Computed values

## Mg2ZnHgTe4 (space group Aem2)
AK13 results
electron effective mass m*: 0.34 m₀

## Mg2SiO4 (space group Cmc21)
revTPSS results
electron effective mass m*: 0.36 m₀

## CaHfS3 (space group R-3)
vdW-DF2 results
electron effective mass m*: 1.23 m₀

## silver aluminum sulfide (AgAlS₂) (space group R3m, no. 160)
HSE06 results
electron effective mass m*: 0.21 m₀

## molybdenum diselenide (MoSe₂) (space group P6̄m2, no. 187), P = 1 GPa
rev-vdW-DF2 results
electron effective mass m*: 0.62 m₀
lab value: MoSe2 (P63/mmc): electron mass 0.8 m_e (monolayer)

## PbBeZn₂S₄ (space group P3m1, no. 156)
HLE17 results
electron effective mass m*: 1.27 m₀

## copper metavanadate (CuV₂O₆) (space group P1̄, no. 2), -1% [001] uniaxial strain
PBEsol results
remark: doubtful
electron effective mass m*: 3.08 m₀

## dolomite (CaMgC₂O₆), +1.6% [112̄0] uniaxial strain
HSE06 results
electron effective mass m*: 1.58 m₀

## strontium orthostannate (Sr₂SnO₄) (space group P4₂/ncm, no. 138)
MS2 results
electron effective mass m*: 0.38 m₀

## SrSbAsO₆ (space group P312, no. 149)
PBEsol results
electron effective mass m*: 0.41 m₀

## barium metatantalate (BaTa₂O₆) (space group C2/m, no. 12)
v2-sregTM results
electron effective mass m*: 1.11 m₀

## CsLaO₂ (space group R3̄m, no. 166)
PBEsol results
electron effective mass m*: 0.53 m₀

## CaTeF₆ (space group C2/m, no. 12)
PBEsol results
remark: doubtful
electron effective mass m*: 1.20 m₀

## tribarium tungstate (Ba₃WO₆) (space group Fm3̄m, no. 225)
PBEsol results
electron effective mass m*: 0.65 m₀

## TlAgCdS₂ (space group P2/c, no. 13), keeping the KAgCdS₂ lattice
PBEsol results
electron effective mass m*: 0.39 m₀

## Cs₂TaOBr₅ (space group I4mm, no. 107)
TASK results
remark: doubtful
electron effective mass m*: 1.90 m₀